c-ZrO₂ (111) slab in vacuum (Fm-3m, 5 cation layers), at -1.5% biaxial strain, bare, held to its symmetry by r2SCAN+rVV10 (remark: not checked against measurements; keeps its phase only while its symmetry is held) -> surface energy per unit area (mean of both faces, relative to the equally strained crystal) 1.14 J m-2, formation energy from unstrained monoclinic (P21/c) bulk 461.6 meV per cation, E − E_min (E_min: lowest energy found for this film) 24 meV per cation, magnitude of the vacuum potential step across the slab 0.00 eV
a free-standing (110) film of 3 cation layers cut from polar orthorhombic (Pca21) HfO2, polar axis c, bare by r2SCAN on r2SCAN+rVV10 geometries (remark: not checked against measurements; it may have no barrier to the lower form; only metastable) -> surface energy per unit area (mean of both faces) 2.03 J m-2, ΔE_tot w.r.t. the bulk P21/c phase 1602.9 meV per cation, magnitude of the vacuum potential step across the slab 0.02 eV